DFT results

At the HSE06 level, beta-silicon nitride shows a theoretical smallest direct gap of 6.043 eV. Experiment gives Si3N4 (c (cubic), Fd-3m) a band gap of 4.8 eV. According to HSE06, Hg2S3SeZn2 (P1) (cell parameters taken from Zn2Cd2SeS3) has a mean distance to the nearest neighbour of 2.421 Å and a mean distance from the Hg site to its 4 nearest neighbours of 2.583 Å.